Computed values

Task: estimate the HSE06 result for icosahedral boron arsenide (B6As).
Answer: Raman scattering efficiency of the strongest peak above 50 cm⁻¹ (HSE06) 470.4 10⁻⁹ per cm and steradian, HSE06 Raman efficiency summed over all non-longitudinal modes above 50 cm⁻¹ 1358.5 10⁻⁹ per cm and steradian, HSE06 area fraction of the strongest peak in the Raman spectrum 35 % and maximum phonon frequency ω_max at Γ (HSE06, no NAC) 1045 cm-1